First-principles data

1. aqueous cleavage of the Si-N bond of SiCl(OH)2-NHSiH3 (a cluster model of nitride with leftover Cl) by HF with H3PO4, 1 M pre-complexed etchant, +3 explicit H2O, associative route: ωB97M-V/SMD//B3LYP-D4 (remark: this method missed its lab check; the change with temperature is unreliable; ωB97M-V's Si-N barriers are far below those from measured etch rates) activation free energy at 80 °C (largest rise from the reactants or any earlier minimum) 58.7 kJ/mol, log10 k (Eyring, per bond, k in s⁻¹, 80 °C, 1 M preassociated etchant) 4.2, activation free energy at 160 °C (largest rise from the reactants or any earlier minimum) 75.0 kJ/mol, log10 k (Eyring, per bond, k in s⁻¹, 160 °C, 1 M preassociated etchant) 3.9
2. wurtzite AlN (P63mc), Ca–Si defect pair (Ca_Al–Si_Al), energetically preferred configuration in each charge state: DFT-HSE06 (remark: not checked against measurements) formation energy change ΔE_form of the defect in charge state 0 for a -1.5% hydrostatic change in cell volume 173 meV, formation energy change ΔE_form of the defect in charge state 0 for a +1.5% hydrostatic change in cell volume -169 meV, formation enthalpy change of the defect in charge state 0 with -2% equibiaxial strain in the (001) plane 425 meV, formation enthalpy change of the defect in charge state 0 with +2% equibiaxial strain in the (001) plane -451 meV, ΔE_form (-1% strain, uniaxial stress ∥ [100], q = 0, most stable orientation) 64 meV, ΔE_form (+1% strain, uniaxial stress ∥ [100], q = 0, most stable orientation) -103 meV
3. CF2 adsorbed on fluorinated bixbyite Y2O3(111), with 9.3 F per nm², coverage 0.52 per nm², reacted: split into CF (on O and Y) and F (on Y), 1 C-F bond opened: HSE06-D3//r2SCAN+rVV10 (remark: not checked against measurements; one of several forms of this termination; other products may be lower) reactive chemisorption energy, gas-phase reference (negative = exothermic) -2.32 eV
4. hydroxylated rutile SnO2(110), with 4.7 terminal OH and 4.7 bridging OH per nm², reaction O-H* + In(acac)3 → O-In(acac)2* + Hacac (first ligand exchange), 1.29 nm² cell: rev-vdW-DF2//r2SCAN+rVV10 (remark: r2SCAN+rVV10 missed its lab check on barriers; sensitive to the slab's thickness; the saddle may be that of another motion) overall energy barrier including desorption (largest rise from any state to a later one) 0.71 eV
5. aqueous conversion of [Au(C2H3N3)2(H2O)2]³⁺ (square planar, singlet, ligand bound by 2 ring N, protonated at ring N ×2) to [Au(C2H3N3)(C2H4N3)(OH)(H2O)]³⁺ (square planar, singlet, ligand bound by 2 ring N, protonated at ring N ×3), balanced by liquid water; ligand, in any protonation state: 1,2,4-triazole: ωB97M-V/SMD//B3LYP-D4 with no outer waters (remark: not checked against measurements) ΔG° at 25 °C 0.0 kJ/mol
6. Ti2AlN (P63/mmc), V_N–O complex, O adjacent to 6 Ti: RPBE on rescaled r2SCAN geometries (remark: not checked against measurements) interstitial O–vacancy binding energy without zero-point correction (positive = attractive) 2.24 eV, zero-point-corrected vacancy binding energy E_bind of interstitial O (ZPE from r2SCAN, positive when binding is favorable) 2.24 eV
7. freestanding (111)-oriented monoclinic ZrO2 (P21/c) thin film with a thickness of 6 cation layers, no adsorbates, 1 La substituting for Zr and 1 H_i per 49 Å² supercell, dopants in the outermost cation plane: r2SCAN+rVV10 (remark: this method missed its lab check) segregation energy relative to the film center (negative if favorable) -2.518 eV per La
8. non-polar orthorhombic (Pbcn) HfO2 with La on 6.25% of the cation sites and compensating vacancies on 1.56% of the O sites, with the dopants filling adjacent cation planes in turn, normal to the polar phase's b axis, stress-free, Hf30La2O63 cell: HSE06 on r2SCAN+rVV10 geometries (remark: not checked against measurements) relative energy with respect to the ferroelectric Pca2_1 phase 15.2 meV per formula unit
9. the gas-phase ligand exchange WO2Cl2 + BBr3 → WO2BrCl + BBr2Cl: CCSD(T)//ωB97X-D3(BJ) (remark: not checked against measurements; its basis overbinds saddles with such heavy atoms, so the barrier is probably too low) enthalpy of the singlet transition state for step 1 of 2 relative to the separated reactants at 298 K 25.5 kJ/mol
10. fluorine substituting for oxygen in amorphous gallium zinc oxide with Ga:Zn = 1:1, site: O, original coordination: 2 Ga (1.85, 1.89 Å) + 1 Zn (1.97 Å), Fermi level: CBM, reference states: ½F2 and ½O2: HISS (remark: a learned potential made the glass; not checked against measurements; one site in one model; includes a lasting rearrangement of the glass) formation energy in charge state -1 -0.10 eV
11. amorphous 3:2:1 indium-gallium-zinc oxide, Ga atom (bonded to 5 O; 3.42 Å from the defect) at interstitial H (charge -1; as H on metal; nearest metals In at 1.8 Å, Ga at 2.5 Å, Zn at 2.7 Å, In at 3.0 Å and Ga at 3.1 Å): HSE06 on r2SCAN geometries (remark: such values missed their lab check; a learned potential made the glass; usually not the lowest form at this charge; the sign means little, as η is near 1) ⁷¹Ga quadrupole coupling constant (C_Q) -30.4 MHz
12. SiO2/Si0.5Ge0.5(001) interface with the Si0.5Ge0.5 strained to Si, Si dangling bond (backed by two Si and one Ge, a centre of the Pb family) near the interface, 0.9 Å into the Si0.5Ge0.5 from interface 1, total charge 0, reaction: Si-H → bare Si + H on a nearby anion: DFT-HSE06 (remark: one path at one site in one model; this method missed its lab check) forward activation energy 2.05 eV, back-reaction barrier, Eb,rev 0.10 eV, reaction energy, ΔE 1.96 eV